Simulation summary

NH on clean Ge(100)-p(2×2) with buckled dimers (coverage 0.78 per nm², intact) was studied in r²SCAN+rVV10 (remark: at best metastable, as a reacted form is lower in r2SCAN+rVV10), where its shortest bond from adsorbate N to surface Ge equals 1.82 Å and its largest change in N-H bond length on adsorption equals -0.020 Å.